GeMo [P213] / r²SCAN / L* (CIELAB colour): 75 / a*: -4 / CIE b*: -2 / chroma C*: 5
B2Ca2FeRu [P-4m2] / r2SCAN+rVV10 / L* (CIELAB colour): 69 / a*: 8 / CIE b*: 9 / chroma C*: 12
SrPd2GeSi [P4/nmm] / r²SCAN / L* (CIELAB colour): 86 / a*: -3 / CIE b*: 13 / chroma C*: 14
PdZn8 [I4/mmm] / r²SCAN / L* (CIELAB colour): 90 / a*: -1 / CIE b*: 3 / chroma C*: 3
Eu3Ga2P4 [C2/c] / r²SCAN / L* (CIELAB colour): 64 / a*: -1 / CIE b*: -5 / chroma C*: 5
Bi2Mg6Rh [Immm] / r2SCAN+rVV10 / L* (CIELAB colour): 73 / a*: -6 / CIE b*: -7 / chroma C*: 9
Sn [P6/mmm] / r²SCAN / L* (CIELAB colour): 94 / a*: -2 / CIE b*: -2 / chroma C*: 2
AgKSe2TeZr [P21/m] / r2SCAN+rVV10 / L* (CIELAB colour): 65 / a*: -1 / CIE b*: 1 / chroma C*: 1